Computed values

| formula | case | theory | remark | result |
|---|---|---|---|---|
| α-cristobalite SiO2(101) surface with 4.9 single silanol groups per nm² | band of the symmetric C-H stretch of CH3 bonded to C (one mode per cell) at the reacting site after the step Hf-O-H* + ZnEt2 → Hf-O-ZnEt* + C2H6 (earlier: HfCl4 binds at O-H and loses Cl as HCl, then H2O replaces the grafted group's Cl with OH, releasing HCl (three times)), supercell cross-section 1.6 nm² | r2SCAN+rVV10 | such values missed their lab check in r2SCAN+rVV10; the product may have lower forms | ω_harm 2981 cm-1; anharmonic vibrational frequency in the Morse approximation 2847 cm-1; ν̃_harm with H replaced by ²H 2147 cm-1 |
| β-Si3N4(0001) covered with NH2 (6.0 nm⁻²) and NH (6.0 nm⁻²) | band of the N-H stretch of weakly hydrogen-bonded NH bonded to two Si (one mode per cell) at the reacting site after the step N-H* + N-HfCl3* → (N)2HfCl2* + HCl (earlier: HfCl4 binds at N-H and loses Cl as HCl), supercell cross-section 1.5 nm² | r2SCAN+rVV10 | such values missed their lab check in r2SCAN+rVV10; the product may have lower forms | ω_harm 3437 cm-1; ν̃_harm with H replaced by ²H 2511 cm-1 |